First-principles data

At the r²SCAN level, W3Mo4 in I4/mmm, #139 shows a volume of 15.8 Å³/atom.
According to HSE06 with spin-orbit coupling, chalcopyrite cadmium tin phosphide in I-42d, #122 has a ΔEg (smallest vertical gap minus band gap, HSE06 with SOC) of 0.00 eV and a HSE06 energy gap without minus with spin-orbit interaction of 0.01 eV.
According to PBE0, thortveitite-type indium germanate has a formation energy of -1.71 eV atom⁻¹.
At the HSE level, BaHf4N6 in Cmcm shows a calculated band gap of 1.21 eV.
At the r2SCAN with the RPA's correction level, a neutral vacant lithium site (Va_Li) in lithium oxide in Fm-3m, #225 shows a RPA-corrected lithium vacancy formation energy of 4.08 eV.
According to r2SCAN+rVV10, a neutral Cu vacancy in Y4CuTe3 in Cmmm has a change in total supercell magnetisation on introducing a vacancy of 0.00 μ_B.
At the the study of a defect (r2SCAN+rVV10, against HSE06's band edges) level, an interstitial zinc atom (Zn_i) in Bi3AsTe6 in R3m, #160 shows a defect formation energy at mid-gap under the most favorable growth conditions of 0.67 eV and a ΔEf of the interstitial (EF at mid-gap, μ of the pure element) of -0.38 eV.
At the the study of doping limits (r2SCAN, against HSE06's band edges) level, ordered ZnSe0.5S0.5 in P-4m2, #115 shows a depth of the n-type pinning level below the bottom of the conduction band of -0.06 eV, a p-type Fermi-level pinning energy above the valence-band maximum of -0.43 eV and a lower of the n-type and p-type doping limits of -0.43 eV.
According to r²SCAN, Fe7Al12 in P-1 has a largest local moment of 2.40 μ_B, a magnetisation μ0M of 0.00 T, a spin polarization ratio at the Fermi energy (absolute value) of 0.00 % and an energy of the lowest non-ferromagnetic order relative to the ferromagnetic state of -6 meV per magnetic atom.
At the r²SCAN level, a (001)-oriented surface of Ba4AuSi3 in Pmm2, #25 (remark: on the first side of (001), with the saddle 0.04 eV below the gas) shows a r2SCAN E_act for surface dissociation of H2 (gas-phase initial state) of 0 eV.
At the r2SCAN+rVV10 level, CsTeSe3 in P21/c, #14 shows a volumetric mass density of 4.92 g/cm3, an energy relative to competing phases of -19 meV per atom and a cohesive energy of 2.85 eV atom⁻¹.
According to r²SCAN, Zr2IrAl3 in P63/mmc, #194 has a volumetric mass density of 7.40 g/cm3, an energy relative to competing phases of 11 meV per atom, a cohesive energy of 5.72 eV atom⁻¹ and a N(EF) of 0.53 per eV per atom.
According to r²SCAN, a (211)-oriented surface of La7YAl8O24 in Pm-3m, #221 (remark: may be polar) has a surface energy per unit area of 1.89 J/m².
At the PBE0 level, Lu17Al6WO36 in P1, #1 shows a volume of 12.4 Å³/atom.
According to r²SCAN, an interstitial oxygen atom (O_i) in Hf2ZrN2 in R-3m, #166 has a binding energy for single-O insertion of 4.85 eV, a ΔV on adding one O atom of 0.0 Å^3 and a change in total magnetic moment of the cell on adding one O atom of 0.00 μ_B.
According to r2SCAN+rVV10, Sc2InTe in P63/mmc has a bulk modulus B of 65 GPa.